Computed values

1. clean (110) facet of W, tetrakis(dimethylamido)hafnium adsorbed on a full inhibitor layer of pinacolborane (bound by HBpin → BC6H12O2* + ½ H2; 2.7 per nm²), less one molecule per cell,, 1.48 nm² cell: rev-vdW-DF2//r2SCAN+rVV10 (remark: not checked against measurements) molecular adsorption energy (negative if bound) -1.00 eV
2. amorphous WO$_3$ with 4.1 OH/nm² (model of the native oxide on W), reaction O-H* + Ru(EtCp)2 → O-Ru(EtCp)* + EtCpH (Ru(EtCp)2 = bis(ethylcyclopentadienyl)ruthenium) at a full inhibitor layer of 3-hexyne (bound by hexyne + H* → C6H11*; 2.7 per nm²), less one molecule per cell,, 1.46 nm² cell: HSE06-D3(BJ)//r2SCAN+rVV10 (remark: not checked against measurements; one patch of a glass that a learned potential made) reaction energy (from the separated reactants to the adsorbed products) 1.13 eV
3. clean (100) surface of TiN, reaction [C5H7O2]* + RuCpEt(CO)2 → [C5H7O2]Ru(C5H5)Et(CO)* + CO (RuCpEt(CO)2 = dicarbonyl(cyclopentadienyl)(ethyl)ruthenium) at a full inhibitor layer of acetylacetone (enol) (bound by Hacac → C5H7O2* + ½ H2; 3.4 per nm²), less one molecule per cell,, 1.78 nm² cell, gas at 10 Pa: transition-state theory on r2SCAN+rVV10 (remark: not checked against measurements; from a constrained structure, not a true saddle; its electronic state is in doubt; other bonds change too; with estimated vibrations) log10 of the prefactor of the reaction from the adsorbed state in s⁻¹ (250 °C) 12.0, log10 of the rate constant of the reaction from the adsorbed state in s⁻¹ (250 °C) -18.9
4. bare noncrystalline Al$_2$O$_3$, reaction Ru(PhEt)(Et-chd) → Ru(PhEt)* + Et-chd (Ru(PhEt)(Et-chd) = (1-ethyl-1,4-cyclohexadiene)(ethylbenzene)ruthenium), 1.11 nm² cell, gas at 10 Pa: transition-state theory on optB88-vdW//r2SCAN+rVV10 (remark: not checked against measurements; one patch of a glass that a learned potential made) Arrhenius activation energy of desorption of the gaseous product (250 °C) 1.07 eV, log10 of the rate constant of desorption of the gaseous product in s⁻¹ (250 °C) 6.5
5. (0001) face of ruthenium with atomic oxygen adsorbed in one of every four hcp hollows (2×2 periodicity), bis(ethylcyclopentadienyl)ruthenium adsorbed on a full inhibitor layer of butanethiol (bound by BuSH → C4H9S* + ½ H2; 5.7 per nm²), 1.76 nm² cell, gas at 10 Pa: transition-state theory on optB88-vdW//r2SCAN+rVV10 (remark: not checked against measurements; with estimated vibrations) log10 of the equilibrium fractional coverage by the intact molecule, ignoring reactions (250 °C) -8.9
6. Si(100)(2×1) saturated with one OH/H pair per dimer (all OH on one side of the row), reaction Si-H* + Hf(NEtMe)4 → Si-Hf(NEtMe)3* + HNEtMe (Hf(NEtMe)4 = tetrakis(ethylmethylamido)hafnium), 1.18 nm² cell, gas at 10 Pa: transition-state theory on rev-vdW-DF2//r2SCAN+rVV10 (remark: this method missed its lab check on sticking probabilities; crowded by its periodic images; with estimated vibrations) log10 of the rate constant of the reaction from the adsorbed state in s⁻¹ (250 °C) 3.7
7. hydroxylated monoclinic HfO2(-111), with 2.3 terminal OH and 2.3 bridging OH per nm², reaction O-H* + HfCl4 → O-HfCl3* + HCl at a full inhibitor layer of (dimethylamino)trimethylsilane (bound by SiMe3(NMe2) + H* → SiC3H9* + C2H7N; 3.1 per nm²), 1.31 nm² cell, gas at 10 Pa: transition-state theory on rev-vdW-DF2//r2SCAN+rVV10 (remark: not checked against measurements; a higher saddle may lie on the way; an unconfirmed saddle; with estimated vibrations) log10 of the rate constant of the reaction from the adsorbed state in s⁻¹ (250 °C) -18.2
8. amorphous SiO$_2$ surface with an OH density of 4.1 nm⁻², reaction O-H* + Co(iPr-amd)2 → O-Co(iPr-amd)* + HiPr-amd (Co(iPr-amd)2 = bis(N,N'-diisopropylacetamidinato)cobalt), 1.45 nm² cell: ωB97M-V//r2SCAN+rVV10 (remark: not checked against measurements; its electronic state is in doubt; one patch of a glass that a learned potential made; the slab has a lower form) reaction energy (from the separated reactants to the separated products) 0.03 eV
9. Mo native oxide, modeled as a-MoO$_3$ with 4.1 OH/nm², MoO2Cl2 adsorbed on a full inhibitor layer of ethanol (bound by EtOH + OH* → C2H5O* + H2O; 3.4 per nm²), less one molecule per cell,, 1.46 nm² cell, gas at 10 Pa: transition-state theory on r2SCAN+rVV10 (remark: not checked against measurements; one patch of a glass that a learned potential made; with estimated vibrations) log10 of the equilibrium fractional coverage by the intact molecule, ignoring reactions (400 °C) -7.7
10. clean (110) facet of Mo, reaction [C4H9S]* + MoO2(acac)2 → acac* + [C4H9S]MoO2(acac) (MoO2(acac)2 = bis(acetylacetonato)dioxomolybdenum) at a full inhibitor layer of butanethiol (bound by BuSH → C4H9S* + ½ H2; 5.9 per nm²), less one molecule per cell,, 1.54 nm² cell, gas at 10 Pa: transition-state theory on r2SCAN+rVV10 (remark: not checked against measurements; from a constrained structure, not a true saddle; the separated products may be too high; the top may be a constrained point on the way into the layer; with estimated vibrations) log10 of the net rate per site in s⁻¹, ignoring competing reactions (150 °C) -29.1, log10 of the net rate per site in s⁻¹, ignoring competing reactions (250 °C) -24.1, log10 of the net rate per site in s⁻¹, ignoring competing reactions (350 °C) -20.6
11. a-Ta$_2$O$_5$ (4.7 OH/nm²) bearing O-Ru(EtCp)* formed by O-H* + Ru(EtCp)(dmpd) → O-Ru(EtCp)* + Hdmpd, reaction Ru(EtCp)* + H2 → RuH(EtCp)* + H* (with that H on an atom that held the fragment), 1.27 nm² cell: ωB97M-V//r2SCAN+rVV10 (remark: not checked against measurements; one patch of a glass that a learned potential made; the precursor's own reaction is doubtful; the slab has a lower form) transition-state energy (relative to the separated reactants) 0.77 eV, reaction energy (from the separated reactants to the adsorbed products) 0.09 eV
12. 4H-SiC(0001) with each outermost Si atom capped by a single OH, reaction O-H* + HfCp(NMe2)3 → O-Hf(NMe2)3* + CpH (HfCp(NMe2)3 = (cyclopentadienyl)tris(dimethylamido)hafnium), 0.98 nm² cell: optB88-vdW//r2SCAN+rVV10 (remark: not checked against measurements; on the hexagonally stacked one of this polytype's two terraces; other bonds change too) reaction energy (from the separated reactants to the separated products) -1.31 eV
13. clean (111) facet of Cu, tetrakis(dimethylamido)hafnium adsorbed on a full inhibitor layer of butanoic acid (bound by nPrCOOH → C4H7O2* + ½ H2; 6.1 per nm²), 1.48 nm² cell: r2SCAN+rVV10 (remark: not checked against measurements) molecular adsorption energy (negative if bound) -0.60 eV
14. GaN(0001) with a mixed 3:1 OH:H$_2$O termination, one group on every top Ga atom, reaction Ru(tmm)(CO)3 → Ru(tmm)(CO)2* + CO (Ru(tmm)(CO)3 = tricarbonyl(trimethylenemethane)ruthenium), 1.05 nm² cell, gas at 10 Pa: transition-state theory on HSE06-D3(BJ)//r2SCAN+rVV10 (remark: r2SCAN+rVV10 missed its lab check on sticking probabilities; the polar slab has an unscreened field; the slab has a lower form) Arrhenius activation energy of the reaction from the adsorbed state (250 °C) 1.70 eV, log10 of the rate constant of the reaction from the adsorbed state in s⁻¹ (250 °C) -3.3, log10 of the reverse rate constant in s⁻¹ (250 °C) 8.1, log10 of the reaction probability per collision (250 °C) -16.2
15. amorphous Si$_3$N$_4$ film surface with NH$_2$ and NH site densities of 4.3 and 4.3 nm⁻², respectively, reaction APTES → SiC9H23NO3* (in which the surface's N-Si bond parts; APTES = (3-aminopropyl)triethoxysilane), 1.16 nm² cell, gas at 10 Pa: transition-state theory on HSE06-D3(BJ)//r2SCAN+rVV10 (remark: r2SCAN+rVV10 missed its lab check on sticking probabilities; its edge-sharing tetrahedra may be unusually reactive; one patch of a glass that a learned potential made; other bonds change too; the slab has a lower form) log10 of the reverse rate constant in s⁻¹ (250 °C) -2.3
16. wurtzite CoO(0001) with 5.7 bridging OH per nm² (a model of native cobalt oxide), reaction C3H9OSi* + H2O → C3H10OSi + OH* at a full inhibitor layer of (dimethylamino)trimethylsilane (bound by SiMe3(NMe2) + H* → SiC3H9* + C2H7N; 2.8 per nm²), 1.40 nm² cell, gas at 10 Pa: transition-state theory on HSE06-D3(BJ)//r2SCAN+rVV10 (remark: r2SCAN+rVV10 missed its lab check on layers' densities and losses; a higher saddle may lie on the way; the saddle may be that of another motion; the top comes before the co-reactant splits) log10 of the reverse rate constant in s⁻¹ (250 °C) 8.1, log10 of the reaction probability per collision (250 °C) -8.0